Relaxed structures from a DFT study of P on Ta's site at the 1/2⟨111⟩ 71° mixed dislocation in Ta (Im-3m)

They can include metastable forms and reference structures, such as a clean host or a free molecule. Learned potentials proposed many of the starting structures, and made any amorphous part.

The defect in the dipole's cell (PTa413), relaxed in PBEsol with the first 225 atoms held:
414
Lattice="30.8487 0 -0.4737 1.2608 27.9065 0.4453 0 0 8.5265" pbc="T T T"
Ta 18.21 3.347 -0.18
Ta 26.488 3.178 -0.105
Ta 22.396 5.496 -0.124
Ta 30.56 5.538 -0.113
Ta 26.447 7.771 -0.126
Ta 18.468 7.927 -0.065
Ta 14.782 10.532 0.032
Ta 14.874 15.332 0.028
Ta 7.152 10.682 0.148
Ta 10.999 13.112 0.087
Ta 3.541 8.005 0.234
Ta 10.897 8.396 0.165
Ta 4.018 3.467 0.433
Ta 8.194 5.916 0.442
Ta 8.321 1.388 0.553
Ta 16.731 1.161 0.71
Ta 12.544 3.618 0.685
Ta 20.988 3.244 0.791
Ta 25.112 5.465 0.83
Ta 16.938 5.655 0.817
Ta 29.119 7.811 0.797
Ta 29.246 3.231 0.864
Ta 21.11 7.844 0.857
Ta 17.312 10.373 0.935
Ta 13.34 8.198 1.018
Ta 13.573 13.009 0.996
Ta 13.613 17.757 0.997
Ta 9.647 20.142 1.04
Ta 13.698 22.417 1.038
Ta 9.606 24.735 1.019
Ta 5.402 26.893 0.951
Ta 6.077 8.172 1.098
Ta 9.707 10.812 1.052
Ta 9.69 15.467 1.05
Ta 13.751 26.983 1.077
Ta 2.459 5.63 1.303
Ta 2.677 1.157 1.415
Ta 6.875 3.611 1.431
Ta 11.108 1.388 1.567
Ta 19.551 1.027 1.691
Ta 15.388 3.482 1.689
Ta 11.217 5.923 1.664
Ta 23.741 3.183 1.763
Ta 27.831 5.48 1.782
Ta 19.676 5.563 1.765
Ta 23.771 7.785 1.788
Ta 19.88 10.25 1.843
Ta 15.867 8.04 1.885
Ta 8.526 8.387 1.937
Ta 16.119 12.861 1.906
Ta 16.213 17.662 1.913
Ta 8.203 26.988 1.936
Ta 12.26 10.707 1.957
Ta 8.401 13.1 2.016
Ta 12.291 15.434 1.957
Ta 8.356 17.796 2.011
Ta 12.322 20.127 1.968
Ta 16.417 22.349 1.992
Ta 8.263 22.433 1.974
Ta 12.353 24.729 1.994
Ta 4.626 10.489 2.079
Ta 16.543 26.885 2.065
Ta 0.925 7.888 2.187
Ta 1.184 3.33 2.306
Ta 5.258 5.752 2.266
Ta 5.515 1.293 2.397
Ta 9.711 3.66 2.478
Ta 13.907 1.295 2.568
Ta 26.488 3.178 2.737
Ta 18.21 3.347 2.662
Ta 22.396 5.496 2.718
Ta 30.56 5.538 2.73
Ta 14.147 5.773 2.69
Ta 26.447 7.771 2.716
Ta 18.468 7.927 2.778
Ta 14.782 10.532 2.874
Ta 10.998 13.112 2.929
Ta 14.874 15.332 2.871
Ta 10.988 17.809 2.925
Ta 14.983 20.069 2.899
Ta 10.982 22.448 2.926
Ta 6.848 24.683 2.892
Ta 10.978 27.022 2.926
Ta 10.897 8.396 3.007
Ta 7.152 10.682 2.99
Ta 15.106 24.668 2.965
Ta 3.541 8.005 3.076
Ta 4.018 3.467 3.275
Ta 8.194 5.916 3.284
Ta 8.321 1.388 3.396
Ta 12.544 3.618 3.527
Ta 16.731 1.161 3.552
Ta 20.988 3.244 3.633
Ta 29.119 7.81 3.639
Ta 29.246 3.231 3.706
Ta 25.112 5.465 3.672
Ta 16.938 5.655 3.659
Ta 21.11 7.844 3.699
Ta 17.312 10.373 3.777
Ta 13.573 13.009 3.838
Ta 13.613 17.757 3.839
Ta 5.402 26.893 3.793
Ta 6.078 8.172 3.94
Ta 13.341 8.199 3.86
Ta 9.707 10.812 3.894
Ta 9.69 15.466 3.893
Ta 9.647 20.142 3.882
Ta 13.698 22.417 3.88
Ta 9.606 24.735 3.861
Ta 13.751 26.983 3.919
Ta 2.459 5.63 4.145
Ta 2.677 1.157 4.257
Ta 6.875 3.611 4.273
Ta 11.108 1.388 4.409
Ta 19.551 1.027 4.533
Ta 15.388 3.482 4.531
Ta 11.216 5.923 4.506
Ta 23.74 3.183 4.605
Ta 27.831 5.48 4.624
Ta 19.676 5.563 4.607
Ta 23.771 7.785 4.63
Ta 15.867 8.04 4.727
Ta 19.88 10.25 4.685
Ta 16.119 12.861 4.748
Ta 8.527 8.387 4.779
Ta 12.26 10.707 4.799
Ta 12.291 15.434 4.799
Ta 16.213 17.662 4.755
Ta 12.322 20.127 4.81
Ta 16.417 22.349 4.834
Ta 8.263 22.433 4.816
Ta 12.353 24.729 4.836
Ta 8.203 26.988 4.778
Ta 4.626 10.489 4.921
Ta 8.401 13.1 4.858
Ta 8.356 17.796 4.853
Ta 16.543 26.885 4.907
Ta 0.925 7.888 5.029
Ta 1.184 3.33 5.148
Ta 5.258 5.752 5.108
Ta 5.515 1.293 5.239
Ta 9.711 3.66 5.32
Ta 13.907 1.295 5.41
Ta 18.21 3.347 5.504
Ta 14.147 5.773 5.532
Ta 26.488 3.178 5.58
Ta 22.396 5.496 5.561
Ta 30.56 5.538 5.572
Ta 26.447 7.771 5.558
Ta 18.468 7.927 5.62
Ta 14.782 10.532 5.716
Ta 14.874 15.332 5.713
Ta 14.984 20.069 5.741
Ta 6.848 24.683 5.734
Ta 10.897 8.396 5.849
Ta 7.152 10.682 5.833
Ta 10.999 13.113 5.771
Ta 10.988 17.809 5.767
Ta 10.982 22.448 5.768
Ta 15.106 24.668 5.807
Ta 10.978 27.022 5.768
Ta 3.541 8.005 5.918
Ta 4.018 3.467 6.117
Ta 8.194 5.916 6.127
Ta 8.321 1.388 6.238
Ta 16.731 1.161 6.394
Ta 12.544 3.618 6.369
Ta 20.988 3.244 6.476
Ta 29.246 3.231 6.548
Ta 25.112 5.465 6.514
Ta 16.938 5.655 6.501
Ta 21.11 7.843 6.541
Ta 29.119 7.811 6.482
Ta 17.312 10.373 6.619
Ta 5.402 26.893 6.635
Ta 13.341 8.198 6.702
Ta 9.707 10.812 6.736
Ta 13.573 13.009 6.68
Ta 9.69 15.467 6.735
Ta 13.613 17.757 6.681
Ta 9.647 20.142 6.724
Ta 13.698 22.417 6.722
Ta 9.606 24.735 6.703
Ta 6.077 8.172 6.782
Ta 13.751 26.983 6.761
Ta 2.459 5.63 6.987
Ta 2.677 1.157 7.099
Ta 6.875 3.611 7.115
Ta 11.108 1.388 7.251
Ta 11.217 5.923 7.347
Ta 19.551 1.027 7.376
Ta 23.741 3.183 7.447
Ta 15.388 3.482 7.373
Ta 19.676 5.563 7.45
Ta 27.831 5.48 7.467
Ta 23.771 7.785 7.473
Ta 19.88 10.25 7.527
Ta 15.867 8.04 7.57
Ta 8.527 8.387 7.621
Ta 12.26 10.707 7.641
Ta 16.119 12.861 7.591
Ta 12.291 15.434 7.642
Ta 16.213 17.662 7.598
Ta 8.203 26.988 7.62
Ta 8.401 13.1 7.7
Ta 8.356 17.796 7.695
Ta 12.322 20.127 7.653
Ta 16.417 22.349 7.676
Ta 8.263 22.433 7.659
Ta 12.353 24.729 7.678
Ta 16.543 26.885 7.75
Ta 4.626 10.49 7.763
Ta 0.925 7.888 7.871
Ta 1.184 3.33 7.99
Ta 5.258 5.752 7.95
Ta 5.515 1.293 8.081
Ta 9.712 3.66 8.162
Ta 13.907 1.295 8.252
Ta 14.147 5.772 8.374
Ta 10.988 17.809 8.61
Ta 14.983 20.069 8.584
Ta 10.982 22.448 8.611
Ta 6.848 24.683 8.577
Ta 15.106 24.668 8.65
Ta 10.978 27.022 8.611
Ta 22.347 0.926 -0.165
Ta 30.35 10.199 -0.192
Ta 30.251 14.963 -0.204
Ta 22.479 10.159 -0.083
Ta 26.402 12.45 -0.14
Ta 22.531 14.926 -0.085
Ta 30.685 1.013 -0.035
Ta 18.663 12.719 -0.027
Ta 19.144 22.257 0.102
Ta 3.276 12.803 0.208
Ta 23.531 24.303 0.233
Ta 19.357 26.753 0.204
Ta 27.769 26.499 0.36
Ta 27.851 21.909 0.458
Ta 25.309 19.57 0.709
Ta 25.118 0.884 0.827
Ta 25.103 10.106 0.83
Ta 28.999 12.515 0.767
Ta 25.09 14.796 0.824
Ta 28.946 17.237 0.777
Ta 21.218 12.59 0.882
Ta 17.438 15.204 0.94
Ta 21.342 17.402 0.885
Ta 17.631 19.982 0.986
Ta 5.535 22.376 1.025
Ta 1.209 24.43 0.953
Ta 5.826 12.97 1.112
Ta 5.736 17.719 1.103
Ta 1.697 19.908 1.139
Ta 21.919 22.143 1.064
Ta 17.876 24.568 1.095
Ta 2.085 10.322 1.183
Ta 1.952 15.12 1.177
Ta 22.184 26.621 1.188
Ta 26.384 24.221 1.272
Ta 30.564 26.603 1.364
Ta 30.834 22.137 1.484
Ta 27.735 10.12 1.743
Ta 27.684 14.824 1.73
Ta 31.462 17.434 1.668
Ta 27.89 0.917 1.821
Ta 23.8 12.488 1.797
Ta 19.984 15.063 1.85
Ta 23.871 17.244 1.783
Ta 27.606 19.495 1.824
Ta 20.244 19.873 1.886
Ta 4.056 24.583 1.923
Ta 4.313 20.025 2.039
Ta 0.727 12.638 2.148
Ta 4.51 15.28 2.08
Ta 24.833 21.987 2.067
Ta 20.692 24.435 2.07
Ta 24.993 26.515 2.184
Ta 29.204 24.27 2.324
Ta 30.264 14.945 2.647
Ta 22.347 0.925 2.677
Ta 30.353 10.195 2.651
Ta 26.401 12.446 2.699
Ta 26.403 17.102 2.703
Ta 30.011 19.738 2.665
Ta 30.687 1.016 2.808
Ta 22.479 10.16 2.758
Ta 18.661 12.718 2.815
Ta 22.526 14.923 2.753
Ta 18.791 17.546 2.823
Ta 22.792 19.736 2.755
Ta 2.56 26.753 2.815
Ta 2.787 22.282 2.921
Ta 19.148 22.253 2.942
Ta 3.279 12.802 3.049
Ta 7.09 15.406 2.989
Ta 3.155 17.593 3.043
Ta 6.973 20.102 2.957
Ta 19.361 26.752 3.047
Ta 23.55 24.288 3.071
Ta 27.775 26.503 3.204
Ta 27.886 21.957 3.334
Ta 28.999 12.506 3.612
Ta 28.932 17.232 3.621
Ta 25.258 19.523 3.581
Ta 25.118 0.883 3.67
Ta 25.103 10.103 3.672
Ta 21.217 12.59 3.726
Ta 25.092 14.803 3.662
Ta 21.332 17.394 3.727
Ta 17.438 15.204 3.782
Ta 17.635 19.982 3.827
Ta 1.218 24.438 3.791
Ta 5.74 17.718 3.946
Ta 21.932 22.146 3.907
Ta 5.536 22.377 3.867
Ta 17.878 24.567 3.936
Ta 2.086 10.319 4.026
Ta 5.828 12.969 3.954
Ta 1.96 15.119 4.022
Ta 1.708 19.906 3.984
Ta 22.192 26.613 4.031
Ta 26.393 24.224 4.116
Ta 30.567 26.607 4.21
Ta 30.839 22.157 4.324
Ta 31.453 17.426 4.519
Ta 27.735 10.119 4.586
Ta 23.797 12.483 4.636
Ta 27.697 14.809 4.578
Ta 23.843 17.242 4.632
Ta 27.89 0.918 4.664
Ta 19.982 15.063 4.693
Ta 20.258 19.877 4.737
Ta 27.578 19.492 4.769
Ta 4.056 24.584 4.765
Ta 4.511 15.278 4.923
Ta 4.321 20.026 4.881
Ta 24.861 21.971 4.924
Ta 20.692 24.437 4.91
Ta 0.726 12.643 4.991
Ta 24.996 26.513 5.028
Ta 29.2 24.265 5.17
Ta 22.348 0.926 5.519
Ta 30.352 10.197 5.493
Ta 26.4 12.447 5.544
Ta 30.258 14.951 5.487
Ta 26.357 17.063 5.524
Ta 30.031 19.758 5.501
Ta 22.48 10.161 5.601
Ta 22.527 14.922 5.597
Ta 22.82 19.741 5.609
Ta 30.686 1.014 5.65
Ta 18.662 12.718 5.658
Ta 18.796 17.546 5.666
Ta 2.558 26.751 5.66
Ta 7.09 15.407 5.832
Ta 6.971 20.102 5.8
Ta 2.791 22.283 5.764
Ta 19.146 22.254 5.784
Ta 3.278 12.801 5.893
Ta 3.148 17.596 5.885
Ta 23.541 24.292 5.911
Ta 19.358 26.754 5.888
Ta 27.773 26.501 6.046
Ta 27.84 21.9 6.195
Ta 25.119 0.881 6.513
Ta 25.105 10.106 6.515
Ta 28.996 12.516 6.454
Ta 25.088 14.799 6.515
Ta 28.894 17.302 6.473
Ta 25.368 19.567 6.475
Ta 21.218 12.59 6.567
Ta 17.439 15.204 6.625
Ta 21.342 17.405 6.573
Ta 1.209 24.433 6.635
Ta 17.63 19.981 6.669
Ta 21.905 22.142 6.744
Ta 5.534 22.377 6.709
Ta 5.826 12.971 6.796
Ta 5.736 17.718 6.789
Ta 1.703 19.911 6.838
Ta 17.878 24.568 6.779
Ta 2.084 10.321 6.868
Ta 1.952 15.119 6.862
Ta 26.378 24.209 6.947
Ta 22.185 26.621 6.871
Ta 30.561 26.598 7.05
Ta 30.818 22.136 7.177
Ta 27.734 10.121 7.429
Ta 27.679 14.825 7.42
Ta 31.442 17.449 7.356
Ta 27.889 0.914 7.505
Ta 23.798 12.488 7.479
Ta 19.985 15.063 7.534
Ta 23.876 17.247 7.47
P 27.575 19.474 7.641
Ta 20.245 19.879 7.575
Ta 4.053 24.582 7.608
Ta 4.321 20.026 7.721
Ta 24.74 22.028 7.747
Ta 0.723 12.646 7.834
Ta 4.508 15.28 7.765
Ta 20.69 24.438 7.752
Ta 24.993 26.514 7.867
Ta 29.181 24.251 8.015
Ta 29.94 19.751 8.318
Ta 26.418 17.142 8.375
Ta 22.812 19.736 8.442
Ta 18.797 17.546 8.508
Ta 2.558 26.75 8.5
Ta 6.975 20.102 8.644
Ta 2.788 22.28 8.61
Ta 7.088 15.407 8.673
Ta 3.146 17.599 8.726

The defect in the dipole's cell (PTa413), relaxed in PBEsol with the first 225 atoms held:
414
Lattice="30.8487 0 -0.4737 1.2608 27.9065 0.4453 0 0 8.5265" pbc="T T T"
Ta 18.21 3.347 -0.18
Ta 26.488 3.178 -0.105
Ta 22.396 5.496 -0.124
Ta 30.56 5.538 -0.113
Ta 26.447 7.771 -0.126
Ta 18.468 7.927 -0.065
Ta 30.692 1.021 -0.037
Ta 14.782 10.532 0.032
Ta 7.152 10.682 0.148
Ta 10.999 13.112 0.087
Ta 7.092 15.407 0.147
Ta 3.541 8.005 0.234
Ta 10.897 8.396 0.165
Ta 4.018 3.467 0.433
Ta 8.194 5.916 0.442
Ta 8.321 1.388 0.553
Ta 16.731 1.161 0.71
Ta 12.544 3.618 0.685
Ta 20.988 3.244 0.791
Ta 25.112 5.465 0.83
Ta 16.938 5.655 0.817
Ta 29.119 7.811 0.797
Ta 29.246 3.231 0.864
Ta 21.11 7.844 0.857
Ta 17.312 10.373 0.935
Ta 13.34 8.198 1.018
Ta 13.573 13.009 0.996
Ta 13.613 17.757 0.997
Ta 9.647 20.142 1.04
Ta 5.534 22.376 1.026
Ta 13.698 22.417 1.038
Ta 9.606 24.735 1.019
Ta 5.402 26.893 0.951
Ta 6.077 8.172 1.098
Ta 9.707 10.812 1.052
Ta 5.829 12.969 1.112
Ta 9.69 15.467 1.05
Ta 5.74 17.719 1.105
Ta 13.751 26.983 1.077
Ta 2.086 10.318 1.183
Ta 2.459 5.63 1.303
Ta 2.677 1.157 1.415
Ta 6.875 3.611 1.431
Ta 11.108 1.388 1.567
Ta 15.388 3.482 1.689
Ta 11.217 5.923 1.664
Ta 23.741 3.183 1.763
Ta 27.831 5.48 1.782
Ta 19.676 5.563 1.765
Ta 23.771 7.785 1.788
Ta 15.867 8.04 1.885
Ta 8.526 8.387 1.937
Ta 8.203 26.988 1.936
Ta 12.26 10.707 1.957
Ta 8.401 13.1 2.016
Ta 12.291 15.434 1.957
Ta 8.356 17.796 2.011
Ta 12.322 20.127 1.968
Ta 8.263 22.433 1.974
Ta 12.353 24.729 1.994
Ta 4.626 10.489 2.079
Ta 16.543 26.885 2.065
Ta 0.925 7.888 2.187
Ta 1.184 3.33 2.306
Ta 5.258 5.752 2.266
Ta 5.515 1.293 2.397
Ta 9.711 3.66 2.478
Ta 13.907 1.295 2.568
Ta 26.488 3.178 2.737
Ta 18.21 3.347 2.662
Ta 22.396 5.496 2.718
Ta 30.56 5.538 2.73
Ta 14.147 5.773 2.69
Ta 26.447 7.771 2.716
Ta 30.692 1.021 2.806
Ta 18.468 7.927 2.778
Ta 14.782 10.532 2.874
Ta 10.998 13.112 2.929
Ta 10.988 17.809 2.925
Ta 10.982 22.448 2.926
Ta 6.848 24.683 2.892
Ta 10.978 27.022 2.926
Ta 10.897 8.396 3.007
Ta 7.152 10.682 2.99
Ta 7.092 15.407 2.989
Ta 6.974 20.103 2.959
Ta 15.106 24.668 2.965
Ta 3.541 8.005 3.076
Ta 4.018 3.467 3.275
Ta 8.194 5.916 3.284
Ta 8.321 1.388 3.396
Ta 12.544 3.618 3.527
Ta 16.731 1.161 3.552
Ta 20.988 3.244 3.633
Ta 29.119 7.81 3.639
Ta 29.246 3.231 3.706
Ta 25.112 5.465 3.672
Ta 16.938 5.655 3.659
Ta 21.11 7.844 3.699
Ta 17.312 10.373 3.777
Ta 13.573 13.009 3.838
Ta 13.613 17.757 3.839
Ta 5.402 26.893 3.793
Ta 6.078 8.172 3.94
Ta 13.341 8.199 3.86
Ta 9.707 10.812 3.894
Ta 9.69 15.466 3.893
Ta 5.74 17.719 3.947
Ta 9.647 20.142 3.882
Ta 5.534 22.376 3.869
Ta 13.698 22.417 3.88
Ta 9.606 24.735 3.861
Ta 13.751 26.983 3.919
Ta 2.086 10.318 4.026
Ta 5.829 12.969 3.954
Ta 2.459 5.63 4.145
Ta 2.677 1.157 4.257
Ta 6.875 3.611 4.273
Ta 11.108 1.388 4.409
Ta 15.388 3.482 4.531
Ta 11.216 5.923 4.506
Ta 23.74 3.183 4.605
Ta 27.831 5.48 4.624
Ta 19.676 5.563 4.607
Ta 23.771 7.785 4.63
Ta 15.867 8.04 4.727
Ta 8.527 8.387 4.779
Ta 12.26 10.707 4.799
Ta 12.291 15.434 4.799
Ta 12.322 20.127 4.81
Ta 8.263 22.433 4.816
Ta 12.353 24.729 4.836
Ta 8.203 26.988 4.778
Ta 4.626 10.489 4.921
Ta 8.401 13.1 4.858
Ta 8.356 17.796 4.853
Ta 16.543 26.885 4.907
Ta 0.925 7.888 5.029
Ta 1.184 3.33 5.148
Ta 5.258 5.752 5.108
Ta 5.515 1.293 5.239
Ta 9.711 3.66 5.32
Ta 13.907 1.295 5.41
Ta 18.21 3.347 5.504
Ta 14.147 5.773 5.532
Ta 30.692 1.021 5.648
Ta 26.488 3.178 5.58
Ta 22.396 5.496 5.561
Ta 30.56 5.538 5.572
Ta 26.447 7.771 5.558
Ta 18.468 7.927 5.62
Ta 14.782 10.532 5.716
Ta 6.848 24.683 5.734
Ta 10.897 8.396 5.849
Ta 7.152 10.682 5.833
Ta 10.999 13.113 5.771
Ta 7.092 15.407 5.831
Ta 10.988 17.809 5.767
Ta 6.974 20.103 5.801
Ta 10.982 22.448 5.768
Ta 15.106 24.668 5.807
Ta 10.978 27.022 5.768
Ta 3.541 8.005 5.918
Ta 4.018 3.467 6.117
Ta 8.194 5.916 6.127
Ta 8.321 1.388 6.238
Ta 16.731 1.161 6.394
Ta 12.544 3.618 6.369
Ta 20.988 3.244 6.476
Ta 29.246 3.231 6.548
Ta 25.112 5.465 6.514
Ta 16.938 5.655 6.501
Ta 21.11 7.843 6.541
Ta 29.119 7.811 6.482
Ta 17.312 10.373 6.619
Ta 5.402 26.893 6.635
Ta 13.341 8.198 6.702
Ta 9.707 10.812 6.736
Ta 13.573 13.009 6.68
Ta 9.69 15.467 6.735
Ta 13.613 17.757 6.681
Ta 9.647 20.142 6.724
Ta 5.534 22.376 6.711
Ta 13.698 22.417 6.722
Ta 9.606 24.735 6.703
Ta 6.077 8.172 6.782
Ta 5.829 12.969 6.796
Ta 5.74 17.719 6.789
Ta 13.751 26.983 6.761
Ta 2.086 10.318 6.868
Ta 2.459 5.63 6.987
Ta 2.677 1.157 7.099
Ta 6.875 3.611 7.115
Ta 11.108 1.388 7.251
Ta 11.217 5.923 7.347
Ta 23.741 3.183 7.447
Ta 15.388 3.482 7.373
Ta 19.676 5.563 7.45
Ta 27.831 5.48 7.467
Ta 23.771 7.785 7.473
Ta 15.867 8.04 7.57
Ta 8.527 8.387 7.621
Ta 12.26 10.707 7.641
Ta 12.291 15.434 7.642
Ta 8.203 26.988 7.62
Ta 8.401 13.1 7.7
Ta 8.356 17.796 7.695
Ta 12.322 20.127 7.653
Ta 8.263 22.433 7.659
Ta 12.353 24.729 7.678
Ta 16.543 26.885 7.75
Ta 4.626 10.49 7.763
Ta 0.925 7.888 7.871
Ta 1.184 3.33 7.99
Ta 5.258 5.752 7.95
Ta 5.515 1.293 8.081
Ta 9.712 3.66 8.162
Ta 13.907 1.295 8.252
Ta 14.147 5.772 8.374
Ta 10.988 17.809 8.61
Ta 6.974 20.103 8.643
Ta 10.982 22.448 8.611
Ta 6.848 24.683 8.577
Ta 15.106 24.668 8.65
Ta 10.978 27.022 8.611
Ta 22.345 0.919 -0.163
Ta 30.353 10.198 -0.191
Ta 30.25 14.966 -0.194
Ta 22.482 10.159 -0.082
Ta 26.402 12.45 -0.133
Ta 22.53 14.921 -0.078
Ta 18.664 12.716 -0.025
Ta 14.877 15.332 0.029
Ta 19.152 22.252 0.097
Ta 3.277 12.806 0.21
Ta 23.584 24.244 0.225
Ta 19.372 26.745 0.203
Ta 27.765 26.514 0.368
Ta 28.033 22.036 0.5
P 25.181 19.459 0.633
Ta 25.113 0.882 0.831
Ta 25.106 10.107 0.832
Ta 29.003 12.516 0.772
Ta 25.103 14.812 0.832
Ta 28.896 17.271 0.78
Ta 21.223 12.589 0.883
Ta 17.44 15.202 0.941
Ta 21.333 17.405 0.885
Ta 17.623 19.986 0.984
Ta 1.241 24.454 0.955
Ta 1.685 19.914 1.137
Ta 21.958 22.117 1.06
Ta 17.89 24.564 1.095
Ta 1.951 15.125 1.179
Ta 22.203 26.597 1.183
Ta 26.385 24.21 1.294
Ta 30.581 26.624 1.363
Ta 30.874 22.162 1.496
Ta 19.556 1.022 1.689
Ta 27.736 10.119 1.746
Ta 27.694 14.815 1.737
Ta 31.434 17.446 1.671
Ta 27.886 0.922 1.823
Ta 19.881 10.253 1.842
Ta 23.805 12.487 1.797
Ta 23.873 17.273 1.778
Ta 27.4 19.578 1.775
Ta 16.121 12.864 1.906
Ta 19.984 15.056 1.851
Ta 16.217 17.661 1.914
Ta 20.229 19.874 1.872
Ta 4.065 24.586 1.925
Ta 4.314 20.021 2.037
Ta 16.417 22.351 1.994
Ta 4.509 15.283 2.082
Ta 24.929 21.896 2.054
Ta 20.721 24.419 2.073
Ta 0.728 12.646 2.151
Ta 24.985 26.501 2.188
Ta 29.228 24.3 2.328
Ta 29.951 19.766 2.633
Ta 22.345 0.922 2.678
Ta 30.353 10.2 2.651
Ta 26.404 12.448 2.709
Ta 30.254 14.962 2.65
Ta 26.412 17.07 2.727
Ta 22.747 19.729 2.732
Ta 22.48 10.158 2.759
Ta 18.662 12.715 2.815
Ta 22.524 14.908 2.759
Ta 18.791 17.54 2.824
Ta 2.572 26.76 2.816
Ta 14.876 15.333 2.871
Ta 14.986 20.067 2.9
Ta 2.795 22.281 2.925
Ta 19.151 22.255 2.943
Ta 3.141 17.602 3.045
Ta 19.372 26.746 3.044
Ta 3.278 12.805 3.051
Ta 23.566 24.259 3.069
Ta 27.762 26.514 3.207
Ta 27.916 21.979 3.324
Ta 25.193 19.489 3.492
Ta 29.004 12.511 3.615
Ta 28.928 17.266 3.617
Ta 25.114 0.883 3.674
Ta 25.106 10.105 3.674
Ta 21.221 12.586 3.727
Ta 25.088 14.798 3.674
Ta 21.326 17.383 3.722
Ta 17.436 15.2 3.783
Ta 17.623 19.985 3.823
Ta 1.24 24.453 3.797
Ta 21.943 22.133 3.912
Ta 17.888 24.565 3.938
Ta 1.954 15.125 4.021
Ta 1.673 19.913 3.975
Ta 22.197 26.605 4.024
Ta 26.371 24.223 4.123
Ta 30.574 26.616 4.202
Ta 30.849 22.166 4.333
Ta 19.555 1.023 4.531
Ta 31.444 17.437 4.517
Ta 27.738 10.117 4.589
Ta 23.803 12.478 4.639
Ta 27.691 14.817 4.591
Ta 23.843 17.207 4.628
Ta 27.887 0.921 4.666
Ta 19.88 10.251 4.685
Ta 16.12 12.862 4.748
Ta 19.977 15.055 4.69
Ta 27.507 19.532 4.674
Ta 20.222 19.869 4.724
Ta 16.213 17.661 4.756
Ta 16.416 22.35 4.835
Ta 4.065 24.585 4.768
Ta 4.509 15.282 4.925
Ta 4.309 20.022 4.879
Ta 24.889 21.952 4.919
Ta 20.715 24.421 4.916
Ta 0.729 12.646 4.992
Ta 24.983 26.502 5.031
Ta 29.221 24.295 5.167
Ta 22.344 0.921 5.521
Ta 30.354 10.199 5.494
Ta 30.256 14.963 5.495
Ta 29.976 19.762 5.487
Ta 22.479 10.156 5.602
Ta 26.403 12.446 5.555
Ta 22.518 14.903 5.599
Ta 26.368 17.103 5.55
Ta 22.758 19.708 5.57
Ta 18.661 12.715 5.659
Ta 14.876 15.332 5.713
Ta 18.783 17.537 5.666
Ta 14.985 20.068 5.743
Ta 2.57 26.758 5.657
Ta 2.793 22.28 5.767
Ta 19.155 22.255 5.787
Ta 3.279 12.804 5.894
Ta 3.146 17.601 5.888
Ta 23.564 24.262 5.915
Ta 19.37 26.746 5.888
Ta 27.766 26.515 6.051
Ta 27.945 21.996 6.181
Ta 25.152 19.485 6.439
Ta 25.114 0.883 6.517
Ta 25.105 10.106 6.517
Ta 29.001 12.516 6.454
Ta 25.099 14.811 6.521
Ta 28.901 17.267 6.468
Ta 21.219 12.582 6.569
Ta 17.437 15.202 6.626
Ta 21.314 17.389 6.573
Ta 1.24 24.45 6.637
Ta 17.631 19.985 6.667
Ta 1.685 19.91 6.826
Ta 21.95 22.115 6.754
Ta 17.887 24.564 6.78
Ta 1.952 15.125 6.863
Ta 22.2 26.6 6.87
Ta 26.381 24.221 6.967
Ta 30.582 26.624 7.046
Ta 30.86 22.163 7.177
Ta 19.557 1.02 7.374
Ta 27.738 10.12 7.431
Ta 27.692 14.81 7.43
Ta 31.434 17.444 7.359
Ta 27.887 0.922 7.508
Ta 19.881 10.253 7.527
Ta 23.802 12.486 7.483
Ta 19.983 15.056 7.535
Ta 23.823 17.208 7.472
Ta 27.454 19.58 7.543
Ta 16.121 12.863 7.591
Ta 16.217 17.662 7.599
Ta 20.233 19.871 7.57
Ta 4.067 24.586 7.609
Ta 4.313 20.022 7.72
Ta 16.416 22.35 7.677
Ta 0.728 12.645 7.836
Ta 4.509 15.282 7.767
Ta 24.927 21.902 7.795
Ta 20.721 24.414 7.755
Ta 24.988 26.498 7.874
Ta 29.238 24.311 8.005
Ta 29.956 19.762 8.327
Ta 26.353 17.144 8.403
Ta 22.826 19.725 8.447
Ta 18.791 17.543 8.509
Ta 2.574 26.76 8.5
Ta 14.983 20.067 8.583
Ta 2.797 22.284 8.607
Ta 3.141 17.601 8.73
